Computed values

With r2SCAN meta-GGA, we obtain for neutral v_Ge (next to 3 Ge, 2 Si, 2 Ti and 3 V) in monoclinic Ti₃VGe₄Si₄ (C2, no. 5) (36-atom cell) a mean outward shift of the defect site's first shell of neighbours of -0.049 Å and a largest shift of a host atom of 0.270 Å. Calculations on a film, in (0001) orientation, of MnAu₃ (about 9 Å thick) with GGA-PBEsol (remark: not the ground state) yield a work function of 4.90 eV. Calculations on the (110) monoclinic PtPdTe₄ surface (C2/m, no. 12) (4.0 Å film) with HSE06 hybrid DFT yield a work function of 4.58 eV. Calculations on neutral Ge_Si (site 4 of 5) in tetragonal GeSi₂ (P-4m2, no. 115) (48-atom cell, Si-rich) with r2SCAN meta-GGA yield a defect formation energy of -0.03 eV. With HISS, we obtain for the (100) tetragonal Ni₃GeSe₄ surface (I-42m, no. 121) (10.7 Å film) a work function of 5.17 eV. Calculations on a free-standing 2D crystal of kermesite (antimony oxysulfide) (1 layer) with BLYP+D3 yield an electron affinity of 2.94 eV. Calculations on the (101) surface of W3B2 (P4/mbm) (8.4 Å film) with r2SCAN meta-GGA yield a mean distance to the nearest neighbour of 2.141 Å, a distance between the film's outermost nuclei of 7.479 Å and a shortest distance between two atoms of 1.836 Å. With HSE12, we obtain for the (110) orthorhombic Au₂Zn₂Al surface (Cmc2₁, no. 36) (12.5 Å film) a computed band gap of 0.00 eV.